{"compound": "BaPbSO6", "space_group": "P312", "method": "DFT (LDA)", "mean electronic relative permittivity": 4.268, "long-wavelength refractive index (mean over directions)": 2.066, "birefringence (extraordinary less ordinary index)": -0.363}
{"compound": "RbScO2", "space_group": "P4/nmm", "system": "at 3 GPa", "method": "DFT (LDA)", "mean electronic relative permittivity": 3.411, "long-wavelength refractive index (mean over directions)": 1.847, "birefringence (extraordinary less ordinary index)": 0.061}
{"compound": "altaite (PbTe)", "system": "+2.25% uniaxial strain along [110]", "experiment": "unstrained PbTe (Fm-3m): refractive index 5.5 (infrared); unstrained PbTe (NaCl type, Fm-3m): electronic permittivity 32.8 (300 K)", "method": "DFT (r2SCAN)", "remark": "doubtful", "mean electronic relative permittivity": 22.47, "long-wavelength refractive index (mean over directions)": 4.740}
{"compound": "monoclinic ordered Ta0.5Nb2.5N5", "space_group": "Cm", "method": "DFT-PBEsol", "remark": "doubtful", "mean electronic relative permittivity": 13.07, "long-wavelength refractive index (mean over directions)": 3.615}
{"compound": "orthorhombic BeCdSeTe", "space_group": "Pmm2", "system": "+1% uniaxial strain along [001]", "method": "DFT-PBEsol", "remark": "doubtful", "mean electronic relative permittivity": 7.970, "long-wavelength refractive index (mean over directions)": 2.823}
{"compound": "AgZn2I5", "space_group": "P1", "method": "DFT (r2SCAN)", "mean electronic relative permittivity": 4.134, "long-wavelength refractive index (mean over directions)": 2.033}
{"compound": "rhombohedral Ca3S8SnSr3", "space_group": "R-3m", "system": "-1.5% uniaxial strain along [11-20]", "method": "DFT-PBEsol", "remark": "doubtful", "mean electronic relative permittivity": 5.129, "long-wavelength refractive index (mean over directions)": 2.265}
{"compound": "rhombohedral double perovskite Ba2BiO6Ta", "method": "SG4", "mean electronic relative permittivity": 5.663, "long-wavelength refractive index (mean over directions)": 2.380, "birefringence (extraordinary less ordinary index)": -0.023}
{"compound": "tetragonal Cl2Mg", "space_group": "I-42d", "experiment": "Cl2Mg (R-3m): refractive index 1.59 (298 K)", "method": "DFT-PBEsol", "mean electronic relative permittivity": 2.318, "long-wavelength refractive index (mean over directions)": 1.522, "birefringence (extraordinary less ordinary index)": 0.007}
{"compound": "zinc-blende MgSe", "experiment": "MgSe (phase not stated): refractive index 2.42 (at 589 nm); MgSe (rock-salt, Fm-3m): electronic permittivity 5.95", "method": "DFT-PBEsol", "mean electronic relative permittivity": 4.760, "long-wavelength refractive index (mean over directions)": 2.182, "birefringence (extraordinary less ordinary index)": 0.000}
{"compound": "Rb2TeO4", "space_group": "I4/mmm", "method": "DFT (LDA)", "mean electronic relative permittivity": 3.728, "long-wavelength refractive index (mean over directions)": 1.931, "birefringence (extraordinary less ordinary index)": -0.178}
{"compound": "monoclinic F8HgSb2", "space_group": "C2/m", "method": "DFT (r2SCAN)", "mean electronic relative permittivity": 2.918, "long-wavelength refractive index (mean over directions)": 1.708}
{"compound": "rhombohedral F3Li3O3W", "space_group": "R3", "method": "DFT (LDA)", "mean electronic relative permittivity": 2.920, "long-wavelength refractive index (mean over directions)": 1.709, "birefringence (extraordinary less ordinary index)": -0.123}
{"compound": "monoclinic O2SSb2", "space_group": "P21/m", "method": "r²SCAN+D4", "mean electronic relative permittivity": 5.323, "long-wavelength refractive index (mean over directions)": 2.307}
{"compound": "trigonal O6TeTiZn", "space_group": "P312", "method": "DFT (LDA)", "mean electronic relative permittivity": 5.220, "long-wavelength refractive index (mean over directions)": 2.285, "birefringence (extraordinary less ordinary index)": -0.354}
{"compound": "monoclinic La4O2S3Te", "space_group": "Cm", "method": "DFT-PBEsol", "remark": "doubtful", "mean electronic relative permittivity": 7.308, "long-wavelength refractive index (mean over directions)": 2.703}